Simulation summary

We ran r²SCAN, averaged at 300 K on AuCl in Cmme and found that its average effective mass of holes is 0.61 mₑ. When IrTeI in C2/m, monoclinic is calculated with r²SCAN, averaged at 300 K, the average effective mass of holes is 0.64 mₑ. When YSc<sub>2</sub>Se<sub>3</sub>Cl<sub>3</sub> in P-1, triclinic is calculated with r²SCAN+rVV10, averaged at 300 K, the average effective mass of holes is 0.65 mₑ. When AgMgInI<sub>6</sub> in R3, rhombohedral is calculated with r²SCAN+rVV10, averaged at 300 K, the average effective mass of holes is 2.92 mₑ. We ran r²SCAN+rVV10, averaged at 300 K on InGa<sub>2</sub>Se<sub>2</sub>S in Cm, monoclinic and found that its average effective mass of holes is 0.42 mₑ. When perovskite TlCrO<sub>3</sub> is calculated with r²SCAN, averaged at 300 K, the average effective mass of holes is 3.96 mₑ. When K2PbO2 in P-1 is calculated with r²SCAN+rVV10, averaged at 300 K, the average effective mass of holes is 3.65 mₑ. When Ge<sub>4</sub>Te<sub>3</sub>S in R3m, rhombohedral is calculated with a calculation of effective masses (r²SCAN on HSE06's structure, without spin-orbit coupling), the average effective mass of holes is 0.283 mₑ, the conduction-band density of states effective mass is 1.009 mₑ, the minimum directional electron effective mass is 0.261 mₑ, the largest principal value of the conduction-band effective mass tensor is 0.487 mₑ, the CB to CB+1 separation ΔE at the CBM k-point is 0.29 eV and the density of states effective mass of holes m<sub>dh</sub> is 0.332 mₑ. When LuOBr in P4/nmm, tetragonal is calculated with r²SCAN, averaged at 300 K, the average effective mass of holes is 1.81 mₑ. We ran a calculation of effective masses (r²SCAN on HSE06's structure, without spin-orbit coupling) on CdZnSi<sub>2</sub>As<sub>4</sub> in I-4, tetragonal and found that its average effective mass of holes is 0.41 mₑ, its conduction-band density of states effective mass is 0.10 mₑ, its minimum directional electron effective mass is 0.11 mₑ, its largest principal value of the conduction-band effective mass tensor is 0.11 mₑ, its CB to CB+1 separation ΔE at the CBM k-point is 0.28 eV and its density of states effective mass of holes m<sub>dh</sub> is 0.53 mₑ. When NaNbSe<sub>2</sub> in P6<sub>3</sub>/mmc, hexagonal is calculated with a calculation of effective masses (r²SCAN on HSE06's structure, without spin-orbit coupling), the average effective mass of holes is 0.73 mₑ, the conduction-band density of states effective mass is 1.98 mₑ, the minimum directional electron effective mass is 0.40 mₑ, the largest principal value of the conduction-band effective mass tensor is 0.75 mₑ, the CB to CB+1 separation ΔE at the CBM k-point is 0.83 eV and the density of states effective mass of holes m<sub>dh</sub> is 0.76 mₑ. When Ba<sub>2</sub>LuAsO<sub>6</sub> in Fm-3m, cubic is calculated with a calculation of effective masses (r²SCAN on HSE06's structure, without spin-orbit coupling), the average effective mass of holes is 2.64 mₑ, the conduction-band density of states effective mass is 0.40 mₑ, the minimum directional electron effective mass is 0.41 mₑ, the largest principal value of the conduction-band effective mass tensor is 0.41 mₑ, the CB to CB+1 separation ΔE at the CBM k-point is 1.44 eV and the density of states effective mass of holes m<sub>dh</sub> is 8.16 mₑ. When Cu<sub>3</sub>Ga<sub>4</sub>AsSe<sub>6</sub> in R3, rhombohedral is calculated with r²SCAN, averaged at 300 K, the average effective mass of holes is 0.77 mₑ. When Li<sub>5</sub>AsO<sub>5</sub> in C2/m, monoclinic is calculated with r²SCAN, averaged at 300 K, the average effective mass of holes is 2.99 mₑ. We ran a calculation of effective masses (r²SCAN on HSE06's structure, without spin-orbit coupling) on cotunnite-type ThS<sub>2</sub> and found that its average effective mass of holes is 0.68 mₑ, its conduction-band density of states effective mass is 0.78 mₑ, its minimum directional electron effective mass is 0.65 mₑ, its largest principal value of the conduction-band effective mass tensor is 1.08 mₑ, its CB to CB+1 separation ΔE at the CBM k-point is 0.86 eV and its hole density-of-states effective mass (r2SCAN) is 0.72 mₑ. When ZnGaSe2 in P3m1 is calculated with r²SCAN+D4, averaged at 300 K, the average effective mass of holes is 0.53 mₑ. We ran r²SCAN+rVV10, averaged at 300 K on BiCr<sub>3</sub>S<sub>6</sub> in C2/m, monoclinic and found that its average effective mass of holes is 0.68 mₑ. We ran r²SCAN+rVV10, averaged at 300 K on stannite-type Ag<sub>2</sub>ZnSnS<sub>4</sub> and found that its average effective mass of holes is 0.86 mₑ. When Ba<sub>2</sub>LuBiO<sub>6</sub> in R-3, rhombohedral is calculated with a calculation of effective masses (r²SCAN on HSE06's structure, without spin-orbit coupling), the average effective mass of holes is 1.32 mₑ, the conduction-band density of states effective mass is 0.39 mₑ, the minimum directional electron effective mass is 0.38 mₑ, the largest principal value of the conduction-band effective mass tensor is 0.41 mₑ, the CB to CB+1 separation ΔE at the CBM k-point is 3.07 eV and the density of states effective mass of holes m<sub>dh</sub> is 4.69 mₑ. When InTe in C2/m, monoclinic is calculated with r²SCAN+rVV10, averaged at 300 K, the average effective mass of holes is 0.51 mₑ. Experiment gives InTe (tetragonal, I4/mcm) a hole mass of 0.26 m_e. We ran r²SCAN+rVV10, averaged at 300 K on Mg<sub>2</sub>AsI in P-3m1, trigonal and found that its average effective mass of holes is 1.262 mₑ. We ran r²SCAN+rVV10, averaged at 300 K on Ra<sub>3</sub>SnS<sub>4</sub> in Cmc2<sub>1</sub>, orthorhombic and found that its average effective mass of holes is 0.96 mₑ. We ran r²SCAN+rVV10, averaged at 300 K on SrCa2MgSi2 in Pmc21 and found that its average effective mass of holes is 0.45 mₑ. We ran a calculation of effective masses (r²SCAN on HSE06's structure, without spin-orbit coupling) on InGa<sub>3</sub>AsP<sub>3</sub> in Pmm2, orthorhombic and found that its average effective mass of holes is 0.36 mₑ, its conduction-band density of states effective mass is 0.14 mₑ, its minimum directional electron effective mass is 0.12 mₑ, its largest principal value of the conduction-band effective mass tensor is 0.14 mₑ, its CB to CB+1 separation ΔE at the CBM k-point is 0.29 eV and its density of states effective mass of holes m<sub>dh</sub> is 1.25 mₑ.